Simulation summary

| Formula | System | Method | Remark | Result |
|---|---|---|---|---|
| Si(100)-2×1 with the dangling bond of every dimer atom saturated by one Cl | etch step (*O)2(*SiCl)SiCl → the surface without it + SiCl2(g) (SiCl2 leaving, with its neighbour's Cl; O inserted in two of its back bonds), A_cell = 1.18 nm² | HSE06-D3(BJ)//r²SCAN+rVV10 | its k-points omit Γ, so the gap may be too wide | calculated gap between the highest occupied and lowest unoccupied levels of the thin slab before reaction, including surface states 2.06 eV; highest occupied level of the slab relative to the vacuum level before reaction -6.56 eV; vacuum-referenced lowest unoccupied eigenvalue of the slab prior to the step -4.49 eV |
| α-cristobalite SiO2(101) at a hydroxyl coverage of 4.9 nm⁻² (one OH per silanol Si) | reaction O-AlMe(OiPr)* + N2H4 → O-Al(OiPr)(NHNH2)* + CH4 (co-reactant's ligand exchange; following O-H* + AlMe2(OiPr) → O-AlMe(OiPr)* + CH4; the grafted Al is bonded to one O and one OH of the surface), A_cell = 1.63 nm² | HSE06-D3(BJ)//r²SCAN+rVV10 | - | calculated gap between the highest occupied and lowest unoccupied levels of the unreacted thin slab (surface states included) 6.22 eV; highest occupied level of the slab relative to the vacuum level before the reaction -7.50 eV; lowest unoccupied eigenvalue of the slab prior to the step (E_vac = 0) -1.28 eV; calculated band gap of the thin slab at the transition state (surface states included) 5.82 eV; calculated thin-slab band gap with surface states for the product surface after any gaseous product has desorbed 4.96 eV; E_HOMO (slab, vs. vacuum, after reaction, any gas product removed) -6.07 eV |
| a-Si3N4 with 4.3 NH2/nm² and 4.3 NH/nm² | etch step (*N)2(*NH)SiF + HF(g) + H2O(g) → (*N)2SiF2 + *NH2 + H2O(g) (HF breaking the Si-N back bond (to *NH), with H2O as the proton's relay), at the Si atom initially bonded to one F (1.61 Å) and three N (1.70, 1.78, 1.82 Å), 1.70 Å bond cleaved, 1.16 nm² surface cell | r²SCAN+rVV10 | its edge-sharing tetrahedra may be unusually reactive; one patch of a glass that a learned potential made; one site of one small amorphous model; the surface is metastable, as it has a lower form | calculated electronic band gap of the thin slab model at the end of the step, including surface states, with any evolved gas removed 3.72 eV |